DD-PBE0 on HSE06 geometries predicts that interstitial Pt in wurtzite GaN (P63mc) (charge +3, spin 1/2, about C1 symmetry, nucleus: Ga with 4 N at 1.82 to 2.08 Å and 1 Pt at 2.40 Å, 2.4 Å from the atom with the most spin) (remark: this charge is never the stable one; the isotropic part lacks core polarization) has a Fermi contact term for ⁶⁹Ga of -29.7 MHz and an anisotropic part (A∥ − a_iso)/2 of the ⁶⁹Ga hyperfine interaction of 1.27 MHz.